{"formula": "Ti15S28", "sg": "#147", "xc": "r2SCAN+rVV10", "crystallographic density D_x [g/cc]": 3.31, "energy relative to competing phases [meV per atom]": -3, "cohesive energy (E_coh) [eV per atom]": 5.27, "total density of states (TDOS) at E_F [per eV per atom]": 0.39}
{"formula": "Zr2FeAl3", "sg": "R-3m", "xc": "r2SCAN", "crystallographic density D_x [g/cc]": 5.20, "energy relative to competing phases [meV per atom]": 6, "cohesive energy (E_coh) [eV per atom]": 4.97, "total density of states (TDOS) at E_F [per eV per atom]": 0.74}
{"formula": "SbO(AsO4)", "sg": "#19", "xc": "r2SCAN, without spin-orbit coupling, at 300 K", "electron density-of-states effective mass [mₑ]": 0.43, "hole DOS mass [mₑ]": 12.93}
{"formula": "MgZn3O4", "sg": "#8", "xc": "the study of doping limits (r2SCAN, against HSE06's band edges)", "depth of the n-type pinning level below the bottom of the conduction band [eV]": -1.53, "p-type dopability limit above the valence band edge [eV]": 0.25, "lower of the n-type and p-type doping limits [eV]": -1.53}
{"formula": "Ba2Fe2O5", "sg": "#74", "xc": "r2SCAN+U", "G [GPa]": 54, "elastic modulus (E) [GPa]": 140}
{"formula": "Ba16Sr7PtU8O48", "sg": "#139", "xc": "PBEsol", "crystallographic density D_x [g/cc]": 6.81}
{"formula": "Ba2AcSF5", "sg": "#129", "xc": "HSE06", "computed band gap E_g [eV]": 3.3}
{"formula": "CaNi9Rh3Ge2As5", "sg": "Pm", "xc": "r2SCAN", "E_f [eV per atom]": -0.5}
{"formula": "anatase HfO2", "sg": "#141", "xc": "r2SCAN", "crystallographic density D_x [g/cc]": 8.32, "energy relative to competing phases [meV per atom]": 33, "cohesive energy (E_coh) [eV per atom]": 7.78, "measured": "HfO2 (phase not stated): density = 10.2 g/cm³, cohesive energy = 7.98 eV per atom (atomization enthalpy at 298 K, from measured heats, thermochemical cycle)"}
{"formula": "CsSnAsTe", "sg": "Pmn21", "xc": "r2SCAN+rVV10", "E_f [eV per atom]": -0.5}
{"formula": "OsGaAl(010) surface", "sg": "#43", "xc": "r2SCAN", "E_surf [J m⁻²]": 2.1}
{"formula": "ErBO3", "sg": "#167", "xc": "HSE06", "remark": "4f levels left out", "computed band gap E_g [eV]": 7.1}